We ran MACE-MPA-0 (machine-learned potential) on Ta3W3N4 (space group P4mm, No. 99) (+1% uniaxial strain along [110], other dimensions held) and found that its strain-induced change in total energy is 2.107 meV/atom and its stress along the uniaxial loading direction (positive for tension) is 5.637 GPa.